Calculated properties

r2SCAN+rVV10 predicts that a free-standing (111) slab of polar orthorhombic (Pca21) HfO<sub>2</sub> with 5 cation layers (polarized along c, with OH⁻ and H⁺ bound to the positive and negative surfaces respectively, each at a coverage of 1 per 45 Å²) (remark: not checked against measurements) has a surface energy (mean of both faces, relative to the crystal and free H2O at 0 K) of 1.28 J/m², an energy relative to the bulk monoclinic (P21/c) phase and free H2O at 0 K of 404.6 meV per cation, an energy of the crystal that it was cut from relative to the bulk monoclinic (P21/c) phase of 44.8 meV per cation and an energy change from the bare film (per pair of charges put on the faces, taking up H2O, negative if favorable) of -2.690 eV.